Calculated properties

formula  space group  system  functional  result
Mg$_{2}$GeSiN$_{4}$  Pc  uniaxial strain ∥ [100]: +2.25%, transverse dimensions constant  DFT-LDA  energy relative to the unstrained cell 5.209 meV/atom; uniaxial stress, positive in tension 6.930 GPa
PbSe  -  atomically thin sheet, strained +2.4% along both in-plane axes  optB88-vdW  energy relative to the unstrained cell 11.31 meV/atom; mean in-plane stress, positive in tension 1.417 N/m
ordered Hf$_{0.5}$Zr$_{0.5}$O$_{2}$  Pc  -1% isotropic strain within the (010) plane  PET-OMat-S (machine-learned potential)  energy relative to the unstrained cell 3.036 meV/atom; mean in-plane stress, positive in tension -4.225 GPa
Ge2SSe  -  sheet, +2% biaxial strain in its plane  GGA-PBE  energy relative to the unstrained cell 4.737 meV/atom; mean in-plane stress, positive in tension 0.854 N/m
InGa$_{2}$Al$_{3}$N$_{6}$  P3m1  ε$_{biax}$ = -2.4% in the (10$\bar{1}$0) plane, all other strains zero  GGA-PBE  energy relative to the unstrained cell 18.67 meV/atom; mean in-plane stress, positive in tension -11.03 GPa
W2MoS3Se3  -  sheet, +2.4% uniaxial strain in its plane, at right angles to a shortest lattice vector  Stillinger-Weber (force field)  energy relative to the unstrained cell 5.901 meV/atom; uniaxial stress, positive in tension 2.619 N/m
Mg$_{3}$CTe  Pm$\bar{3}$m  +2.4% isotropic strain within the (001) plane  r2SCAN meta-GGA  energy relative to the unstrained cell 8.963 meV/atom; mean in-plane stress, positive in tension 3.237 GPa
L10 NiFe  P4/mmm  under +3.6% shear between [110] and [001]  CHGNet 0.3.0 (machine-learned potential)  energy relative to the unstrained cell 2.586 meV/atom; shear stress 2.184 GPa
ordered Mg$_{0.5}$Hg$_{0.5}$S  P$\bar{4}$m2  -2.4% isotropic strain within the (001) plane  GGA-PBEsol  energy relative to the unstrained cell 4.236 meV/atom; mean in-plane stress, positive in tension -1.186 GPa
ordered Hf$_{0.5}$Ti$_{0.5}$O$_{2}$  I$\bar{4}$m2  +0.5% isotropic strain within the (110) plane  RPBE  energy relative to the unstrained cell 0.371 meV/atom; mean in-plane stress, positive in tension 0.901 GPa
ordered GaP$_{0.6}$As$_{0.4}$  R3m  ε$_{biax}$ = -2.25% in the (0001) plane, all other strains zero  GFN1-xTB (tight binding)  energy relative to the unstrained cell 12.18 meV/atom; mean in-plane stress, positive in tension -3.962 GPa
Hg$_{3}$Bi$_{2}$S$_{2}$Cl$_{8}$  C2/m  -1% isotropic strain within the (001) plane  r2SCAN+D3(BJ)  energy relative to the unstrained cell 1.025 meV/atom; mean in-plane stress, positive in tension -0.538 GPa
Ca$_{2}$ScVO$_{6}$  I4/m  +1% isotropic strain within the (001) plane  SevenNet-0 (machine-learned potential)  energy relative to the unstrained cell 1.709 meV/atom; mean in-plane stress, positive in tension 2.269 GPa
B20 MnSi  P213  +1.6% uniaxial strain along [111]  PET-OMat-S (machine-learned potential)  energy relative to the unstrained cell 2.702 meV/atom; uniaxial stress, positive in tension 4.654 GPa
Pb6S5Se  C2/m  +1.5% biaxial strain in the (100) plane  GGA-PBEsol  energy relative to the unstrained cell 3.771 meV/atom; mean in-plane stress, positive in tension 1.546 GPa
CdZn$_{2}$S$_{3}$  P3m1  ε$_{biax}$ = +2.4% in the (0001) plane, all other strains zero  GGA-PBE  energy relative to the unstrained cell 9.881 meV/atom; mean in-plane stress, positive in tension 3.091 GPa